* InGa₂As₃ (Cmc2₁): PBE average volume per atom 26 A^3/atom
* ordered Hf₀.₂₅Zr₀.₇₅O₂ (Amm2): r2SCAN (remark: doubtful) hole conductivity effective mass (directional harmonic mean) 1.545 m_0